DFT results

At the RPBE//r²SCAN+rVV10 level, the removal of one surface atom as GeBr2(g) on Ge(110) with one H on every top Ge atom after H→Br exchange of 8.8 per nm² (1.36 nm² surface cell) (remark: not checked against measurements; a rebuilt layer, which a real surface needn't reach; an upper bound) shows a removal energy at the easiest site found, with any ligands taken from the surface of 0.55 eV.
At the rev-vdW-DF2//r²SCAN+rVV10 level, the removal of one surface atom as SiH4(g) on H-passivated 4H-SiC(000-1), one H on each outermost C, after 6.1 H per nm² have been taken up (0.98 nm² surface cell) (remark: not checked against measurements; a rebuilt layer, which a real surface needn't reach; an upper bound; on the hexagonally stacked one of this polytype's two terraces) shows a removal energy at the easiest site found, with any ligands taken from the surface of 4.04 eV.